Task: estimate the HSE06 result for the (110) surface of Mn2IrAl (F-43m) (8.3 Å film).
Answer: density of electronic states g(E) within roughly 0.2 eV on either side of the Fermi level 0.350 states/eV per atom, spin polarization near the Fermi level -1.27 % and maximum atom-resolved spin moment 4.410 μ_B

Task: estimate the PBEsol result for a (110)-oriented La$_4$CuZn surface (P4/mmm) (7.9 Å thin film).
Answer: density of electronic states g(E) within roughly 0.2 eV on either side of the Fermi level 1.179 states/eV per atom

Q: What does r2SCAN give for a (10$\bar{1}$0)-oriented BaY$_2$S$_3$ surface (P$\bar{3}$m1) (13.8 Å thin film)?
A: The density of electronic states g(E) within roughly 0.2 eV on either side of the Fermi level is 0.427 states/eV per atom.

Q: What does PBEsol give for a (10$\bar{1}$0)-oriented CrGe surface (P6/mmm) (18.6 Å thin film)?
A: The density of electronic states g(E) within roughly 0.2 eV on either side of the Fermi level is 0.826 states/eV per atom.

Task: estimate the PBEsol result for the (11-20) surface of Au3Zn (P-6m2) (7.3 Å film).
Answer: density of electronic states g(E) within roughly 0.2 eV on either side of the Fermi level 0.334 states/eV per atom

Task: estimate the TASK result for a (010)-oriented TiMo$_3$ surface (Cmmm) (4.5 Å thin film) (remark: doubtful).
Answer: density of electronic states g(E) within roughly 0.2 eV on either side of the Fermi level 1.121 states/eV per atom

Q: What does LDA give for a (100)-oriented Cr$_3$Rh$_4$ surface (I4/mmm) (5.3 Å thin film) (remark: doubtful: the cells may differ in a second way, such as a distortion that only some of them made, so their differences needn't come from the stated change)?
A: The density of electronic states g(E) within roughly 0.2 eV on either side of the Fermi level is 1.266 states/eV per atom.

Q: What does r2SCAN-L give for CaPd$_2$Au$_4$ (I4/mmm)?
A: The density of electronic states g(E) within roughly 0.2 eV on either side of the Fermi level is 0.338 states/eV per atom.

Task: estimate the r2SCAN+D3(BJ)-ATM result for a (101)-oriented SrRuZnP surface (P4/nmm) (11.1 Å thin film).
Answer: density of electronic states g(E) within roughly 0.2 eV on either side of the Fermi level 0.428 states/eV per atom

Task: estimate the r2SCAN+D3(BJ) result for a two-dimensional crystal of Hf$_3$Te$_2$ (I4/mmm) (layer count 3).
Answer: density of electronic states g(E) within roughly 0.2 eV on either side of the Fermi level 0.392 states/eV per atom

Task: estimate the HSE06 result for a film, in (100) orientation, of SrCu$_2$As$_2$ (film thickness ~11 Å, plane indexed on the ordered lattice).
Answer: density of electronic states g(E) within roughly 0.2 eV on either side of the Fermi level 0.253 states/eV per atom

Task: estimate the r2SCAN+SOC result for Ba$_2$Ca$_3$Ag$_2$ (C2/m).
Answer: density of electronic states g(E) within roughly 0.2 eV on either side of the Fermi level 0.858 states/eV per atom

Q: What does r2SCAN give for a (11$\bar{2}$0)-oriented In$_5$AsSb$_4$ surface (R$\bar{3}$m) (6.3 Å thin film) (remark: doubtful)?
A: The density of electronic states g(E) within roughly 0.2 eV on either side of the Fermi level is 0.377 states/eV per atom.

Task: estimate the HSE06 result for the (11-20) surface of Co3Cu (R-3m) (3.7 Å film) (remark: doubtful: the cells may be in different spin or electronic states, so their differences needn't come from the stated change).
Answer: density of electronic states g(E) within roughly 0.2 eV on either side of the Fermi level 0.210 states/eV per atom, spin polarization near the Fermi level -1.96 % and maximum atom-resolved spin moment 2.255 μ_B

Q: What does r2SCAN+rVV10 give for the (110) surface of CrTiZrN3 (I4mm) (8.7 Å film)?
A: The density of electronic states g(E) within roughly 0.2 eV on either side of the Fermi level is 0.270 states/eV per atom, the spin polarization near the Fermi level is -29.83 % and the maximum atom-resolved spin moment is 3.034 μ_B.

Task: estimate the LDA result for a (110)-oriented Heusler TaCo$_2$Al surface (4.2 Å thin film).
Answer: density of electronic states g(E) within roughly 0.2 eV on either side of the Fermi level 1.131 states/eV per atom and maximum atom-resolved spin moment 0.001 μ_B

Q: What does PBEsol give for a (11$\bar{2}$0)-oriented BaAu$_6$Ge surface (R$\bar{3}$m) (10.2 Å thin film)?
A: The density of electronic states g(E) within roughly 0.2 eV on either side of the Fermi level is 0.304 states/eV per atom.

Q: What does PBEsol give for a (100)-oriented In$_3$NSb$_2$ surface (I$\bar{4}$m2) (4.2 Å thin film)?
A: The density of electronic states g(E) within roughly 0.2 eV on either side of the Fermi level is 0.126 states/eV per atom.

Q: What does MS0 give for the (10-10) surface of Y3RuIn3Ge2 (P-62m) (12.5 Å film)?
A: The density of electronic states g(E) within roughly 0.2 eV on either side of the Fermi level is 0.508 states/eV per atom.

Q: What does HISS give for a (110)-oriented Hf$_3$RuPd$_2$ surface (P4/mmm) (9.0 Å thin film)?
A: The density of electronic states g(E) within roughly 0.2 eV on either side of the Fermi level is 0.487 states/eV per atom.

Task: estimate the HSE06 result for a (100)-oriented BaMnIrAs$_2$ surface (I$\bar{4}$m2) (7.9 Å thin film) (remark: not the ground state).
Answer: density of electronic states g(E) within roughly 0.2 eV on either side of the Fermi level 0.259 states/eV per atom and maximum atom-resolved spin moment 4.066 μ_B

Q: What does r2SCAN+SOC give for a (100)-oriented Pt$_3$Pd$_7$ surface (C2/m) (20.6 Å thin film)?
A: The density of electronic states g(E) within roughly 0.2 eV on either side of the Fermi level is 1.672 states/eV per atom.

Task: estimate the r2SCAN result for a (001)-oriented Np surface (Pnma) (3.5 Å thin film).
Answer: density of electronic states g(E) within roughly 0.2 eV on either side of the Fermi level 3.304 states/eV per atom

Q: What does PBEsol give for Cu$_4$In (Imma)?
A: The density of electronic states g(E) within roughly 0.2 eV on either side of the Fermi level is 0.304 states/eV per atom.

Q: What does HISS give for the (10-10) surface of LaAgAl4Ge2 (R-3m) (3.7 Å film)?
A: The density of electronic states g(E) within roughly 0.2 eV on either side of the Fermi level is 0.462 states/eV per atom.

Task: estimate the vdW-DF2 result for a (100)-oriented Ta$_2$SnSe$_4$ surface (Imm2) (3.4 Å thin film) (remark: doubtful).
Answer: density of electronic states g(E) within roughly 0.2 eV on either side of the Fermi level 0.675 states/eV per atom

Q: What does r2SCAN give for a (101)-oriented Hf$_5$Fe$_4$Cu surface (P4/mmm) (6.1 Å thin film)?
A: The density of electronic states g(E) within roughly 0.2 eV on either side of the Fermi level is 0.671 states/eV per atom.

Q: What does HSE06 give for the (001) surface of Pt5Cu6Zn (Immm) (17.1 Å film)?
A: The density of electronic states g(E) within roughly 0.2 eV on either side of the Fermi level is 0.299 states/eV per atom.

Q: What does rev-vdW-DF2 give for PuOI (P4/nmm) (remark: doubtful)?
A: The density of electronic states g(E) within roughly 0.2 eV on either side of the Fermi level is 2.039 states/eV per atom and the spin polarization near the Fermi level is 100 %.

Q: What does r2SCAN+rVV10 give for Ni3Al2 (Fdd2)?
A: The density of electronic states g(E) within roughly 0.2 eV on either side of the Fermi level is 0.539 states/eV per atom.

Q: What does WC give for the (100) surface of SrMgIn3 (I-4m2) (4.7 Å film) (remark: doubtful)?
A: The density of electronic states g(E) within roughly 0.2 eV on either side of the Fermi level is 0.370 states/eV per atom.

Q: What does WC give for the (001) surface of MgGaAs (C2) (15.0 Å film) (remark: doubtful: the cell's symmetry or starting geometry may have kept it from a lower structure)?
A: The density of electronic states g(E) within roughly 0.2 eV on either side of the Fermi level is 0.055 states/eV per atom.